* GaN, layered hexagonal, buckling suppressed by constraint, Sc dopant on 16.7% of cation sites, clamped to the wurtzite phase's (0001) plane at +3% biaxial strain, one quasi-random Ga40Sc8N48 cell: r²SCAN+rVV10 (remark: not checked against measurements) relative energy with respect to the wurtzite film 300.0 meV per formula unit
* wurtzite Ga₀.₇₅Sc₀.₂₅N containing 12.5 at.% gadolinium relative to total cations, stress-free, one quasi-random Ga30Sc12Gd6N48 cell: r²SCAN+rVV10 (remark: not checked against measurements) longitudinal wave velocity along the c axis at constant electric displacement 6.44 km s⁻¹
* Sr₂PbGe₂ [Cmmm, No. 65], r2SCAN structure, axes a < c < b: HSE06 ρ₀λ product along a (constant mean free path approximation) 20.4 ×10⁻¹⁶ Ω m², ρλ along the b axis at constant λ 28.8 ×10⁻¹⁶ Ω m², (ρ₀λ)_c, constant mean free path 23.0 ×10⁻¹⁶ Ω m², resistivity times electron mean free path (same λ for all states, from the directional mean of the conductivity) 23.6 ×10⁻¹⁶ Ω m²
* reaction Rh(C2H4)2(acac)* → Rh(CH3C(O)CHC(CH2)O)(C2H4)2* + H* on Rh(111) precovered with 23.5 B per nm², 1.57 nm² cell, acac: acetylacetonate: optB88-vdW//rev-vdW-DF2 (remark: the same calculation in rev-vdW-DF2 missed its lab check on clean surfaces' barriers; an adsorbed state may be short-lived; the layer has a lower arrangement that the search missed; the search may have missed a lower arrangement of the layer) intrinsic activation energy of the surface step, from the adsorbed reactant 1.36 eV
* free pair of neutral yttrium and molybdenum atoms, lowest electronic state found, head-on collision, by centre-of-mass energy: scalar-relativistic r²SCAN (remark: not checked against measurements) distance of closest approach r0 at E = 1 eV 1.844 Å, distance of closest approach r0 at E = 3 eV 1.749 Å, distance of closest approach r0 at E = 10 eV 1.581 Å, distance of closest approach r0 at E = 30 eV 1.385 Å, distance of closest approach r0 at E = 100 eV 1.138 Å, distance of closest approach r0 at E = 300 eV 0.907 Å
* gas-phase ion-pair formation e⁻ + ZnCl(hfac) → ZnCl⁺ + hfac⁻ + e⁻, hfac: hexafluoroacetylacetonato: B2GP-PLYP-D3(BJ)//ωB97X-D3(BJ) (remark: not checked against measurements) minimum energy thermochemically required for the reaction at 0 K 9.18 eV
* S diffusion along the coincidence interface of Cu(111) with β-Si3N4(0001), matched at 9:1 surface cells, rotated by 0°, Si3N4 strained by -0.3% and -0.3%: RPBE (remark: the same calculation in r2SCAN missed its lab check; an idealized interface) energy of the segregated solute minus that at its most stable site in bulk Cu -1.06 eV
* formation of the Co(CO)₃⁺/I⁻ ion pair in electron collisions with free CoI(CO)₃ molecules: ωB97M-V//ωB97X-D3(BJ) (remark: not checked against measurements; a ground state's spin is unsure) minimum energy thermochemically required for the reaction at 0 K 6.39 eV